formula, space group, system, experimental value, method, remark, result
HfPtSe4, P1, Cm order with 67% unlike pairs, -, rev-vdW-DF2, -, theoretical density 8.171 g/cm3; average nearest-neighbor distance ⟨dNN⟩ 2.561 Å
NiMo7, P4/mmm, -, -, MACE-MPA-0 (machine-learned potential), -, bulk elastic modulus 264 GPa
hexagonal YSn3N4 (yttrium tin nitride), P63/mmc, -, -, r²SCAN, -, V/N 15 Å^3/atom
LiFeO2, I41/amd, -, -, r²SCAN, -, magnetic moment per atom 1.2 μ_B/atom
Nb2AlC MAX phase, P63/mmc, -, -, optB86b-vdW, -, DOS within ~0.2 eV of EF 0.404 states/eV per atom
orthorhombic ordered Cd0.25Hg0.5Zn0.25S, Ama2, -, -, PBEsol, -, V/N 24 Å^3/atom
tetragonal intermetallic WCoPt2, I4/mmm, "spin-polarized, FM", -, SOGGA11, -, spin polarization around the Fermi energy -21.26 %; highest spin magnetic moment among all atomic sites 0.465 μ_B
monoclinic Cd3SbBr3, Pm, in the Cd3SbI3 lattice, -, PBEsol, -, computed smallest direct gap 0.390 eV
orthorhombic ordered Sn0.75Ge0.25O2, Immm, -1.6% (001) biaxial strain, -, HSE06, -, V/N 11 Å^3/atom
ScGe2BiTe5, P3m1, "-3% biaxial strain in the (0001) plane, other dimensions held", -, GLLB-SC, -, harmonic average of the effective mass of holes over crystal directions 0.162 m_e
MnTe, P42/mnm, -, "MnTe (NiAs type, P63/mmc): ordered moment = 5 μB (for Mn)", TASK, not the ground state, highest spin magnetic moment among all atomic sites 4.571 μ_B
V3C2, Cmcm, -, -, PBEsol, -, bulk elastic modulus 295 GPa